First-principles data

La2ThB6C3 [R-3m]
functional: r2SCAN+rVV10
magnetic moment: 0.00 μB/atom

LiPdH2 [P6_3/mmc]
functional: r²SCAN
formation energy: -0.23 eV/atom

LaAgO2 [R-3m]
functional: r²SCAN
calculated band gap: 3.31 eV

TiCoSi [P-62m]
functional: r²SCAN
largest atomic moment: 0.92 μB
magnetisation: 0.00 T
size of the spin polarisation at Fermi level: 0.0 %
lead of parallel spins over the best other order: -30 meV per magnetic atom

AuCu3-type YSn3 [Pm-3m]
functional: anisotropic Eliashberg theory in PBEsol
superconducting temperature by anisotropic Eliashberg theory: 5.4 K

Cu2ZnSiS4 [Pc]
functional: r2SCAN+rVV10
density: 4.08 g/cm³
energy above competing phases: -18 meV/atom
cohesive energy: 4.06 eV/atom
measured: Cu2ZnSiS4 (orthorhombic wurtz-stannite, Pmn21): density 3.97 g/cm³ (calculated from X-ray cell)

TlLaCd3Se5 [P3m1]
functional: DD-r2SCANH with spin-orbit coupling
excess of the least direct gap over the band gap by DD-r2SCANH: 0.10 eV

PbFCl-type YSF
functional: r²SCAN
density: 4.78 g/cm³
energy above competing phases: -17 meV/atom
cohesive energy: 6.00 eV/atom
measured: density 4.79 g/cm³ (tetragonal PbFCl type, X-ray density)

Pd10Pt12Cu5 [F-43m]
functional: PBEsol
density: 16.07 g/cm³
states at Fermi level: 1.47 per eV per atom

NbReO6 [P1]
functional: r2SCAN+rVV10
magnetic moment: 0.00 μB/atom

BaGa6 [P4/mmm]
functional: r²SCAN
volume: 22.2 Å³/atom

Li2ZnAl2O5 [P2_1]
functional: PBEsol
magnetic moment: 0.00 μB/atom